## surface reaction C2H5_ads → C2H4_ads + H_ads on single-crystal Mo(111)
harmonic transition-state theory on RPBE//rev-vdW-DF2 results
log10 of the forward rate constant in s⁻¹ at 200 °C: 9.0
log10 of the forward rate constant in s⁻¹ at 300 °C: 9.6
log10 of the forward rate constant in s⁻¹ at 400 °C: 10.1
log10 of the reverse rate coefficient in s⁻¹ per surface site at 300 °C, for unit coverages of the reacting species: 6.4

## the reaction B2* → 2 B* on Si-terminated MnP-type RhSi(011) (axes b < a < c)
harmonic transition-state theory on rev-vdW-DF2 results
remark: this method missed its lab check on barriers; the saddle has no imaginary mode on a rigid slab
log10 of the forward rate constant in s⁻¹ at 200 °C: -0.6
log10 of the forward rate constant in s⁻¹ at 300 °C: 1.8
log10 of the forward rate constant in s⁻¹ at 400 °C: 3.4
log10 of the reverse rate coefficient in s⁻¹ per surface site at 300 °C, for unit coverages of the reacting species: 9.4

## *CH3OH → *CH3 + *OH on the Si-terminated (112) facet of tetragonal-phase WSi2
harmonic transition-state theory on RPBE//rev-vdW-DF2 results
remark: a structure isn't fully relaxed
log10 of the forward rate constant in s⁻¹ at 200 °C: 6.4
log10 of the forward rate constant in s⁻¹ at 300 °C: 7.7
log10 of the forward rate constant in s⁻¹ at 400 °C: 8.6
log10 of the reverse rate coefficient in s⁻¹ per surface site at 300 °C, for unit coverages of the reacting species: -13.9
log10 of the reactive sticking coefficient at 300 °C: -7.2

## Ir(CF3C(O)CC(CF3)O)* → Ir* + CF3C(O)CC(CF3)O* on Ir(211)
harmonic transition-state theory on RPBE//rev-vdW-DF2 results
remark: the barrier may be too low, as DFT didn't follow the whole path
log10 of the forward rate constant in s⁻¹ at 200 °C: 1.4
log10 of the forward rate constant in s⁻¹ at 300 °C: 3.4
log10 of the forward rate constant in s⁻¹ at 400 °C: 4.9
log10 of the reverse rate coefficient in s⁻¹ per surface site at 300 °C, for unit coverages of the reacting species: 1.7